First-principles data

crystal, symmetry, system, functional, remark, result
quartz-type germanium oxide, -, "Sc-for-Ge substitution, under the most favourable growth conditions for the dopant, Δμ_Sc = -8.32 eV and Δμ_Ge = -3.08 eV relative to the elemental phases", r2SCAN with HSE06 band edges, not checked against measurements, "defect formation energy ΔHD,q (q = +1, EF = EV) 1.97 eV; defect formation energy ΔHD,q (q = -1, EF = EV) 5.42 eV; formation energy for EF in the middle of the band gap 2.68 eV"
Al4AsSb3, P-43m, "Ti at an interstitial site, ordered alloy, under the most favorable growth conditions for the defect, Δμ_Ti = -1.17 eV relative to the elemental phase", r2SCAN+rVV10 with HSE06 band edges, a lower state may be missing; not checked against measurements, "defect formation energy ΔHD,q (q = +2, EF = EV) 0.60 eV; defect formation energy ΔHD,q (q = +1, EF = EV) 0.97 eV; formation energy for EF in the middle of the band gap 1.69 eV"